Calculated properties

BEEF-vdW on rev-vdW-DF2 geometries run on clean Al(111), ordered monolayer of the phosphonic acid C12H27O3P (R-PO(OH)2 → RPO3* + H2, R = dodecyl), 1-molecule cell, 3.63 molecules/nm² (remark: not checked against measurements) finished: substrate work function before coating = 4.28 eV
optB88-vdW on rev-vdW-DF2 geometries run on clean Cu(110), ordered monolayer of the amine C10H6F17N (R-NH2 → RNH2*, R = 1H,1H,2H,2H-perfluorodecyl), 2-molecule cell, 3.19 molecules/nm² (remark: not checked against measurements; noisy by about 0.05 eV) finished: substrate work function before coating = 4.78 eV